| Formula | Case | Theory | Remark | Result |
|---|---|---|---|---|
| magnesium oxide (MgO) | Va<sub>Mg</sub>–Sc<sub>Mg</sub> complex, spin-3/2 center with charge +2 and roughly C_2v symmetry | HSE06 | - | total spin-up minus spin-down population of the Mg atoms -0.06 electrons; total spin-up minus spin-down population of the O atoms 3.06 electrons; total spin-up minus spin-down population of the Sc atoms 0.00 electrons |
| baddeleyite (zirconia) | Va<sub>O</sub>–Mg<sub>Zr</sub> complex, q = +1, S = 1/2, 3-fold coordinated O site with a mean Zr–O distance of 2.09 Å, approximate C1 symmetry | r²SCAN on HSE06 geometries | this charge is never the stable one | total spin-up minus spin-down population of the Mg atoms 0.00 electrons; total spin-up minus spin-down population of the O atoms 1.03 electrons; total spin-up minus spin-down population of the Zr atoms -0.03 electrons |